When tellurium-site bismuth (site 1 of 2) in Ge6S3SeTe2 [P1] (1 out of 4) is calculated with LDA, the energy of substitution is 0.9 eV. We ran vdW-DF2 on cadmium-site copper (site 3 of 6) in Cd6ZnSTe6 [P1] (1 out of 12) (remark: doubtful: it includes the strain energy of another functional's geometry) and found that its energy of substitution is 1.1 eV. We ran r²SCAN on Cl substituting for C in Ni3InC [R-3m] (1 in 7) and found that its energy of substitution is 1.3 eV. We ran vdW-DF2 on aluminum-site mercury in AgCd2AlS4 [I-42m] (1 out of 4) (remark: doubtful: it includes the strain energy of another functional's geometry) and found that its energy of substitution is 4.6 eV. When niobium-site hafnium in palmierite-type Ba3Nb2O8 [R-3m] (1 out of 4) is calculated with r²SCAN (remark: doubtful), the energy of substitution is 2.2 eV. We ran r2SCAN-L on tungsten-site molybdenum (next to 8 V and 6 W) in TaV2W3 [P4/mmm] (1 out of 12) (remark: doubtful: it includes the strain energy of another functional's geometry) and found that its energy of substitution is -0.1 eV. When antimony-site bismuth in Ni2AuInSb [P3m1] (1 out of 6) is calculated with BEEF-vdW, the energy of substitution is 0.7 eV. We ran SG4 on nitrogen-site carbon (next to 4 Hf, 1 Nb and 1 W) in HfNb2WN2 [P4mm] (1 out of 8) (remark: doubtful: it includes the strain energy of another functional's geometry) and found that its energy of substitution is 1.6 eV. When palladium-site zinc (site 2 of 2) in Ca2Pd [P31m] (1 out of 9) is calculated with HSE, the energy of substitution is 1.3 eV. When rhodium-site silver in MnFeRh4Al2 [P4/mmm] (1 out of 16) is calculated with PET-OMat-S (machine-learned potential), the energy of substitution is 1.6 eV. When tellurium-site arsenic in CsRbHgTe [F-43m] (1 out of 8) is calculated with GGA-PBEsol, the energy of substitution is 2.7 eV. We ran PET-OMat-S (machine-learned potential) on vanadium-site niobium in Ti2VMo5 [I4/mmm] (1 out of 4) and found that its energy of substitution is 0.0 eV. We ran r2SCAN+SOC on aluminum-site germanium in Sr2CaPt7Al2 [C2/m] (1 out of 6) (remark: doubtful: it includes the strain energy of another functional's geometry) and found that its energy of substitution is 1.0 eV. We ran HSE on As substituting for Te (site 3 of 3) in Cu2SiTe3 [Cc] (1 in 18) and found that its energy of substitution is 1.0 eV. We ran LDA on Cu substituting for Pt in PtGaGe [F-43m] (1 in 8) (remark: doubtful: it includes the strain energy of another functional's geometry) and found that its energy of substitution is 1.4 eV. We ran vdW-DF2 on Ca substituting for Mg in MgTiZn6 [P4/mmm] (1 in 4) (remark: doubtful: it includes the strain energy of another functional's geometry) and found that its energy of substitution is -0.5 eV. We ran MS1 on copper-site zinc (next to 8 Al and 2 Ru) in RuIrCu2Al8 [P422] (1 out of 8) (remark: doubtful: it includes the strain energy of another functional's geometry) and found that its energy of substitution is 0.5 eV. When sulfur-site tellurium in 2H-TaS2 (1 out of 16) is calculated with SCAN+rVV10 (remark: doubtful: the cells may differ in a second way, such as a distortion that only some of them made, so their differences needn't come from the stated change), the energy of substitution is 1.3 eV. When tellurium-site phosphorus (site 3 of 4) in Cd3Hg3S2Te4 [Pm] (1 out of 8) is calculated with GGA-PBEsol, the energy of substitution is 1.1 eV. We ran GGA-PBEsol on niobium-site rhenium in monoclinic LaNbO4 (1 out of 4) and found that its energy of substitution is 5.3 eV. When vanadium-site indium in CV2 [P-3m1] (1 out of 18) is calculated with HSE, the energy of substitution is 3.6 eV. We ran AM05 on Ca substituting for Hf in Co2HfSi2 [I4/mmm] (1 in 5) (remark: doubtful: it includes the strain energy of another functional's geometry) and found that its energy of substitution is 1.2 eV. We ran WC on sulfur-site bromine (site 1 of 6) in ordered ZnS0.75Se0.25 [Cm] (1 out of 12) (remark: doubtful: it includes the strain energy of another functional's geometry) and found that its energy of substitution is 2.2 eV. We ran GGA-PBEsol on As substituting for N in La2PtN2 [I4/mmm] (1 in 10) and found that its energy of substitution is 1.8 eV. When strontium-site sodium in Sr2Ag4GaSn3 [C222] (1 out of 6) is calculated with HSE, the energy of substitution is 1.8 eV. When C substituting for N (3-fold site) in W2N3 [P63/mmc] (1 in 24) is calculated with r²SCAN (remark: doubtful: it includes the strain energy of another functional's geometry), the energy of substitution is 2.3 eV. When lanthanum-site hafnium in LaRh2P2 [Cmme] (1 out of 6) is calculated with SOGGA11 (remark: doubtful: it includes the strain energy of another functional's geometry), the energy of substitution is 1.5 eV. When Ba substituting for Ca in CaSi2 [I41/amd] (1 in 10) is calculated with PET-MAD-S 1.6 (machine-learned potential), the energy of substitution is 0.3 eV. We ran LDA on ruthenium-site palladium in Zr3RuRh2 [P4/mmm] (1 out of 4) (remark: doubtful: it includes the strain energy of another functional's geometry) and found that its energy of substitution is 0.2 eV. We ran r²SCAN on sulfur-site selenium in RhBiS2 [R-3m] (1 out of 14) and found that its energy of substitution is 0.3 eV. We ran MACE-MPA-0 (machine-learned potential) on zirconium-site platinum in t-ZrO2 (1 out of 16) (remark: doubtful: it relaxed to a cell whose proportions differ from the given one's by over 8%) and found that its energy of substitution is 8.6 eV. When selenium-site tellurium (next to 1 Sn and 2 Zr) in ZrSnS2Se2 [C2/m] (1 out of 8) is calculated with MACE-MPA-0+D3(BJ) (machine-learned potential), the energy of substitution is 0.6 eV.